crystal; space group; case; functional; average DOS within approximately ±0.4 eV of the Fermi level [states/eV per atom]
Mo2S8TiW; P-6m2, no. 187; -; HSE06+D3(BJ); 0.089
CoNi3Si8; Pm-3m, no. 221; uniaxially strained by -2.25% along [110], zero transverse strain; HISS; 0.089